DFT results

We ran r2SCAN on ordered FeSi0.5Ge0.5 (P4/mmm) and found that its calculated band gap is 0.00 eV.
We ran HSEsol on a (11-20)-oriented surface of CoNi3 (P-6m2) (film thickness 6.1 Å) and found that its calculated band gap is 0.00 eV.
When a (101) surface slab of RhSn2 (thickness t ≈ 11 Å) is calculated with MS-PBEl, the calculated band gap is 0.00 eV.
When LiRhSnZr (F-43m) is calculated with PBEsol, the calculated band gap is 1.36 eV.
We ran HSE12 on a (001)-oriented surface of alpha-gadolinium sesquisulfide (film thickness 22.6 Å) and found that its calculated band gap is 1.62 eV. In the lab, bulk Gd2S3 (phase not stated) shows a band gap of 2.55 eV.
We ran HSE06 on scheelite-type barium molybdate (I41/a) and found that its calculated band gap is 5.73 eV. Experiment gives it an optical gap of 4.47 eV (scheelite, powder, ball-milled 30 min at 850 rpm, crystallite size 27 nm, UV-Vis absorption).
We ran HSE06 on a (100)-oriented surface of Ba2Li2S5Th (C2/m) (film thickness 12.0 Å) and found that its calculated band gap is 2.89 eV.
When Hf2S8SnZr (C2/m) is calculated with HSE06+D3(BJ), the calculated band gap is 1.51 eV.